With r2SCAN+rVV10, we obtain for the reaction H2(g) + C2H5* → H* + C2H6(g) (exchange with a surface group; the molecule's H atom bonds to the surface group's C atom, and the rest of the molecule stays on the surface) at a surface Al atom on otherwise hydrogen-covered AlN(0001) surface (θ_H = 0.75 ML, neighbouring Al site occupied by H, cell area 1.00 nm²) (remark: the saddle covers only part of the step) a H-C distance at the transition state (a bond that the reaction forms) of 1.42 Å, a H-H distance at the transition state (a bond that the reaction breaks) of 1.05 Å, a Al-C distance at the transition state (a bond that the reaction breaks) of 2.16 Å and a lower bound on the transition state's imaginary frequency of 960 cm-1.
With DFT-r2SCAN, we obtain for wurtzite-type AlN with scandium substituted on 33.3% of the cation sites ((0001) film, ε_xx = ε_yy = +3%, single SQS cell (Al32Sc16N48)) (remark: the same calculation in r2SCAN+rVV10 missed its lab check) an optical permittivity perpendicular to c of 5.03 and an optical permittivity along c of 5.34.
Calculations on Cu on Re's site at the I2 stacking fault on (0001) in Re (P63/mmc) with DFT-r2SCAN yield a Bader charge of Cu (on the site nearest the fault plane) of -0.08 e, a distance from Cu to its nearest atom (on the site nearest the fault plane) of 2.727 Å, a Bader charge of Cu (far from the fault) of -0.12 e, a distance from Cu to its nearest atom (far from the fault) of 2.711 Å and a relaxation volume (far from the fault) of -2.6 Å³.
Calculations on a surface Ru atom (bonded to 6 Al and 4 Ru, and to Si and Cl of the adsorbate; 0.2 Å above the adsorbate-free surface's top heavy atom) beside reacted SiHCl3 (split into Cl2Si (on Ru), H (on Ru) and Cl (on Al and Ru)) on bare RuAl(110) (coverage 1.00 per nm²) with PBEsol ΔSCF on r2SCAN+rVV10 geometries (remark: its lab check passed, but had no case like this; other products may be lower) yield a core-level Ru 3d5/2 binding-energy shift (relative to the substrate's own line) of 0.28 eV.
With vdW-DF2, we obtain for HfF4 adsorbed on the W(110)(2×1)-O surface with O in threefold hollows at 1/2 ML (not dissociated, surface concentration 0.88E14 cm-2) (remark: not checked against measurements) an adsorption energy (negative if bound) of -1.22 eV.
With PBEsol on r2SCAN geometries, we obtain for Au substituting for Ta in amorphous Ta50C25N25 (mean value over the sites sampled) (remark: not checked against measurements; a learned potential made the glass; some hops don't start from their lowest state; some hops differ from the host atom's; only 2 sites gave a value; sites were chosen for an easy hop of the host's atom) a binding energy to a neighbouring Ta vacancy (positive if they attract) of -0.01 eV.
Calculations on the vapor-phase elimination of atomic I from SiOI to give SiO with CCSD(T)//ωB97X-D3(BJ) (remark: not checked against measurements) yield a bond dissociation energy at 0 K of 0.43 eV.
With HSE06 on r2SCAN geometries, we obtain for an H atom (neighbours Zn at 1.86 Å (which has 4 O), In at 1.98 Å (4 O), In at 2.23 Å (6 O); nearest O at 2.44 and 2.57 Å) at interstitial H (charge -1; as H on metal; nearest metals Zn at 1.9 Å, In at 2.0 Å, In at 2.2 Å, Zn at 3.2 Å and Ga at 3.3 Å) in amorphous 5:1:6 indium-gallium-zinc oxide (remark: such values missed their lab check, which had only other elements; a learned potential made the glass; usually not the lowest form at this charge) a quadrupole coupling C_Q of ²H of 0.040 MHz and a field-gradient asymmetry η of 0.66.